Calculated properties

r²SCAN+rVV10 gives monoclinic Tl₃La₂AcTe₆ (C2/m) an average Bader volume of Tl of 33.1 Å^3, an average Bader volume of La of 24.0 Å^3, an average Bader volume of Ac of 27.6 Å^3 and an average Bader volume of Te of 47.1 Å^3.